First-principles data

Crystal & Symmetry & Case & Method & Result \\
\hline
RuCoAl2 & P4/mmm & - & RPBE & D(E) averaged from about 0.2 eV below to about 0.2 eV above E_F 0.553 states/eV per atom; average electron speed at the Fermi level 3.924 10⁵ m/s \\
RhCo & P-6m2 & (11-20) facet, 6.6 Å film & revPBE & D(E) averaged from about 0.2 eV below to about 0.2 eV above E_F 1.267 states/eV per atom; degree of spin polarisation around E_F -48.80 %; highest spin magnetic moment among all atomic sites 2.101 μ_B \\
Hf5CN4 & I4/m & (110) facet, 5.1 Å film & r2SCAN meta-GGA & D(E) averaged from about 0.2 eV below to about 0.2 eV above E_F 0.280 states/eV per atom \\
gold & - & slab model of the (311) surface, about 12 Å thick, with Co for the outermost Au & GGA-PBE & D(E) averaged from about 0.2 eV below to about 0.2 eV above E_F 0.902 states/eV per atom; degree of spin polarisation around E_F -64.74 %; highest spin magnetic moment among all atomic sites 2.006 μ_B \\